r2SCAN+D3(BJ) run on ordered Na0.25Li0.75HSe in C2, monoclinic finished: m_h* (harmonic average over directions) = 0.984 m0